According to DFT (PBEsol), In2AlGaO6 (R3) has a polycrystalline shear modulus in the Voigt-Reuss-Hill approximation of 82.68 GPa, an aggregate Young's modulus Y (VRH) of 217.3 GPa, a max. Γ phonon freq. (computed cell) of 645.6 cm-1, an energy relative to the composition-weighted average of InGaO3 and InAlO3 in their R32 forms of -1.159 meV/atom, a Poisson's ratio from the Hill-averaged bulk and shear moduli of 0.314 and a polycrystalline longitudinal sound velocity of 6.883 km s⁻¹.
According to DFT-LDA, RbKBa6 (P-6m2) has a V/N of 51.4 Å3/atom.
At the HSE06@PBE level, vacancy-ordered double perovskite cesium hexabromostannate(111) (18.7 Å slab) shows a calculated electronic band gap of 2.61 eV.
According to DFT (PBEsol), a Bi(Te) center in tellurium-I (1 out of 27) (remark: doubtful) has a lattice parameter c of 5.929 Å.
According to r2SCAN meta-GGA, an I(Te) center (site 3 of 3) in Zr4S2Se3Te3 (P3m1) (1 out of 9) has a net μ_spin per cell of 0.915 μB and a highest spin moment of any atom of 0.131 μB.
At the MACE-MPA-0 (machine-learned potential) level, CrCo2Si (Fm-3m) shows a heat of formation of -0.28 eV/atom.
According to DFT (PBE), AsFeO3 (R3m) has a lattice parameter along the a axis of 5.587 Å and a lattice parameter c of 7.390 Å.
According to DFT (PBE), a sheet of WMoTe4 has an average DOS within approximately ±0.4 eV of the Fermi level of 0.248 states/eV per atom.
At the SevenNet-l3i5 (machine-learned potential) level, a Ga(Si) center in Cu2HgSiSe4 (I-4) (1 out of 4) shows an energy of substitution of -0.47 eV.
According to PET-OMat-S (machine-learned potential), Ti3Co3Si2Ge (P-6) has a bulk modulus K of 173 GPa.
At the DFT (PBEsol) level, corundum-type titanium(III) oxide(0001) (6.9 Å slab) shows an average nearest-neighbour interatomic distance of 1.910 Å, a separation of the film's two opposite outermost atomic planes of 5.533 Å and a minimum distance between any two atoms of 1.818 Å.
According to PBE+D4, MgCuO2 (Amm2) has an average DOS within approximately ±0.4 eV of the Fermi level of 0.345 states/eV per atom.